Calculated properties

DFT (r2SCAN) run on In4TiLi3(001) slab [P4/mmm] finished: E_surf = 0.67 J m-2
r2SCAN+rVV10 run on AlAgS2(10-11) slab [P3m1] finished: E_surf = 0.52 J m-2
DFT (r2SCAN) run on Ti3TaN [Pm], (101) surface finished: E_surf = 2.40 J m-2
DFT (r2SCAN) run on β-WB(010) slab [Cmcm] finished: E_surf = 2.61 J m-2